Calculated properties

Crystal & Space group & Theory & Volume [Å³/atom] \\
\hline
ScCoSn & Pnma, orthorhombic & DFT-r2SCAN & 18.5 \\